DFT results

Formula & Space group & System & Theory & Remark & Result \\
\hline
Pt$_2$B & Pnnm & (010) surface plane, 13.9 Å film & DFT-HSE06 & doubtful: it includes the strain energy of another functional's geometry & γ$_{surf}$ 2.06 J m⁻² \\
A15 V$_3$Pd & - & - & PBEsol+DMFT & - & highest long-lived on-site d-electron moment in the paramagnetic (PM) phase 0.412 μB; max. d-shell μ$_{inst}$ 1.968 μB; mass enhancement m*/m 1.433 \\